Calculated properties

1. *C2H5 → *CH3 + *CH2 on the Si-terminated (10-12) facet of TaSi2: optB88-vdW//rev-vdW-DF2 (remark: not checked against measurements; the surface itself rearranges) reaction energy (each species adsorbed separately) -0.08 eV
2. Ru(CH2CHCH2)* + H* -> Ru* + CH3CHCH2* on ruthenium(0001): optB88-vdW//rev-vdW-DF2 (remark: the same calculation in rev-vdW-DF2 missed its lab check; the saddle is only one stage's, and another may be higher; DFT didn't follow the whole path) activation barrier from the separately adsorbed reactants 1.15 eV
3. gas-phase dissociative electron attachment e⁻ + MgMe(NH2) → MgMe + NH2⁻: r²SCAN-D4//ωB97X-D3(BJ) (remark: not checked against measurements) thermochemical threshold energy at 0 K 2.83 eV
4. bulk LaF3 (P-3c1), etch reaction LaF3(s) + 2 NH3(g) → LaF3(NH3)2(g): RPBE//r²SCAN+rVV10 (remark: only r2SCAN+rVV10 has a lab check's verdict) overall reaction energy per atom removed 1.06 eV